1. strontium cobalt hydride Sr₂CoH₆ [No. 225], (111) surface plane, 8.6 Å film: PBE density of states within about 0.2 eV of the Fermi level 0.278 states/eV per atom
2. bct In, (001) surface plane, 20.2 Å film: vdW-DF-cx (remark: doubtful) density of states within about 0.2 eV of the Fermi level 0.441 states/eV per atom
3. hcp Ru, (0001) surface plane, 6.4 Å film: PBE density of states within about 0.2 eV of the Fermi level 0.953 states/eV per atom
4. TiTaSi4 [Amm2], (010) surface, 3.5 Å film: PBE density of states within about 0.2 eV of the Fermi level 0.957 states/eV per atom
5. PdNiGeSi [P21/m]: PBE density of states within about 0.2 eV of the Fermi level 0.364 states/eV per atom
6. copper oxide CuO [No. 131], (101) surface plane, 7.7 Å film: revPBE+D3(BJ) density of states within about 0.2 eV of the Fermi level 0.690 states/eV per atom
7. ordered TaAs₀.₅P₀.₅ [No. 44], (010) surface plane, 6.8 Å film: PBE density of states within about 0.2 eV of the Fermi level 0.506 states/eV per atom
8. TiMoN2 [P-6m2]: PBEsol density of states within about 0.2 eV of the Fermi level 0.343 states/eV per atom, mean Fermi velocity 2.081 10⁵ m/s
9. TiGa3, (100) film, about 8 Å thick: r2SCAN density of states within about 0.2 eV of the Fermi level 0.648 states/eV per atom
10. ordered Hf₀.₅Ti₀.₅Si₂ [No. 12], (001) surface plane, 12.8 Å film: r2SCAN density of states within about 0.2 eV of the Fermi level 0.306 states/eV per atom
11. palladium bismuth antimonide PdBiSb [No. 2], (001) surface plane, 12.6 Å film: PBE density of states within about 0.2 eV of the Fermi level 0.509 states/eV per atom
12. TaRuO4 [Cmmm], (100) surface, 12.8 Å film: PBE density of states within about 0.2 eV of the Fermi level 0.657 states/eV per atom
13. Pd3In [Pm-3m]: WC density of states within about 0.2 eV of the Fermi level 0.778 states/eV per atom, mean Fermi velocity 3.654 10⁵ m/s
14. zinc-blende TaC, (110) surface plane, 15.3 Å film: PBE density of states within about 0.2 eV of the Fermi level 0.355 states/eV per atom
15. W-Mo compound W₂Mo [No. 164], (101̄0) surface plane, 15.4 Å film: LDA density of states within about 0.2 eV of the Fermi level 0.601 states/eV per atom
16. strontium lanthanum iodide SrLaI₄, film with its surfaces parallel to the (001) planes, about 9 Å thick, with P for the outermost I: PBE (remark: doubtful) density of states within about 0.2 eV of the Fermi level 0.608 states/eV per atom
17. Ni-Cu-Al compound Ni₂Cu₃Al₅ [No. 8], (010) surface plane, 6.0 Å film: PW91 density of states within about 0.2 eV of the Fermi level 0.478 states/eV per atom
18. Ca-Au compound Ca₃Au [No. 62], (100) surface plane, 7.8 Å film: PBEsol density of states within about 0.2 eV of the Fermi level 0.787 states/eV per atom
19. β-MnO2 [P42/mnm]: PW91 (remark: not the ground state; doubtful) density of states within about 0.2 eV of the Fermi level 0.161 states/eV per atom, spin polarisation near the Fermi level 95.98 %
20. HfTi3, (0001) film, about 9 Å thick, with Al for the outermost Hf: LDA density of states within about 0.2 eV of the Fermi level 1.627 states/eV per atom, spin polarisation near the Fermi level -1.01 %, largest spin moment on one atom 0.094 μB
21. V₂AlC MAX phase, (101̄0) surface plane, 7.6 Å film: r2SCAN density of states within about 0.2 eV of the Fermi level 0.840 states/eV per atom
22. Mn3Ir, (0001) film, about 8 Å thick: vdW-DF-cx density of states within about 0.2 eV of the Fermi level 1.187 states/eV per atom
23. vanadium tin selenide VSnSe₄ [No. 12], two-dimensional (2D) nanosheet, 2 layers: LDA density of states within about 0.2 eV of the Fermi level 0.487 states/eV per atom, largest spin moment on one atom 0.003 μB
24. Ir2P [Fm-3m], (111) surface, 16.1 Å film: r2SCAN (remark: doubtful) density of states within about 0.2 eV of the Fermi level 0.322 states/eV per atom
25. MoN [P63/mmc]: AM05 density of states within about 0.2 eV of the Fermi level 0.399 states/eV per atom
26. iron molybdenum silicide FeMoSi₂ [No. 4], (001) surface plane, 9.4 Å film: r2SCAN density of states within about 0.2 eV of the Fermi level 0.565 states/eV per atom, spin polarisation near the Fermi level -21.11 %, largest spin moment on one atom 2.149 μB
27. C54 TiGe₂, (001) surface plane, 8.8 Å film: r2SCAN density of states within about 0.2 eV of the Fermi level 0.868 states/eV per atom
28. manganese cobalt phosphide MnCoP [No. 62], (010) surface plane, 3.4 Å film: LDA density of states within about 0.2 eV of the Fermi level 0.862 states/eV per atom, spin polarisation near the Fermi level -17.40 %, largest spin moment on one atom 3.027 μB
29. tetragonal Fe2B [I4/mcm], (101) surface, 6.4 Å film: PBEsol density of states within about 0.2 eV of the Fermi level 0.830 states/eV per atom, spin polarisation near the Fermi level -34.36 %, largest spin moment on one atom 2.464 μB
30. L12 LaTl₃ [No. 221], (111) surface plane, 11.1 Å film: PBE density of states within about 0.2 eV of the Fermi level 0.712 states/eV per atom
31. CaMoS2Cl [I-4m2], (100) surface, 3.8 Å film: PBE density of states within about 0.2 eV of the Fermi level 0.870 states/eV per atom
32. OsSb2, (100) film, about 9 Å thick, with Bi for the outermost Sb: r2SCAN density of states within about 0.2 eV of the Fermi level 0.608 states/eV per atom